Simulation summary

PBEsol gives scrutinyite (lead dioxide) (-0.8% [100] uniaxial strain) an energy relative to the unstrained cell of 0.219 meV/atom and a uniaxial stress, positive in tension of -0.644 GPa.

PET-OMat-S (machine-learned potential) gives trigonal BaSi2 (P-3m1) (+1.5% biaxial strain in the (11-20) plane, other dimensions held) an energy relative to the unstrained cell of 3.659 meV/atom and a mean in-plane stress, positive in tension of 1.452 GPa.

SevenNet-l3i5 (machine-learned potential) predicts that Co2Ni3Pd3 (P2/m) (+2% uniaxial strain along [010]) has an energy relative to the unstrained cell of 2.280 meV/atom and a uniaxial stress, positive in tension of 2.717 GPa.

r2SCAN gives NbTe4 (P4/mcc) (+1.5% biaxial strain in the (100) plane, other dimensions held) an energy relative to the unstrained cell of 3.497 meV/atom and a mean in-plane stress, positive in tension of 1.343 GPa.